First-principles data

Task: estimate the r2SCAN result for LiBa2AuO4 [P4/mmm].
Answer: B_0 87 GPa

Task: estimate the r2SCAN result for NbNd₃O₇ [Cmc2₁].
Answer: B_0 126 GPa

Q: What does r2SCAN give for α-BeH2 [Ibam]?
A: The B_0 is 27 GPa.

Task: estimate the r2SCAN result for weberite-type O₇Sm₃Ta [C222₁].
Answer: B_0 145 GPa

Task: estimate the r2SCAN result for GeP₂ (germanium diphosphide) [Pmc2₁].
Answer: B_0 21 GPa

Task: estimate the PBEsol result for B₁₆Ho₃NaNi₄ [I4̄m2].
Answer: B_0 189 GPa

Task: estimate the r2SCAN+rVV10 result for S₄SiTl₄ [I4̄].
Answer: B_0 26 GPa

Task: estimate the r2SCAN result for O₄SbTa [P1̄].
Answer: B_0 82 GPa

Q: What does r2SCAN give for Mg₂N₃Ta [C2/c]?
A: The B_0 is 207 GPa.

Task: estimate the r2SCAN result for N₅NaTiZr₃ [C2/m].
Answer: B_0 230 GPa

Experimentally, SiO2 (P42/mnm) has a bulk modulus of 302 GPa (stishovite).
Q: What does r2SCAN give for stishovite (silicon(IV) oxide)?
A: The B_0 is 310 GPa.

Q: What does r2SCAN+rVV10 give for RaBaZnN2 [P4/nmm]?
A: The B_0 is 59 GPa.